formula  case  method  minimum O-Ir distance between adsorbate O and surface Ir [Å]
acetone adsorbed on bare Ir(111)  molecularly adsorbed at 0.98 per nm²  vdW-DF2  2.28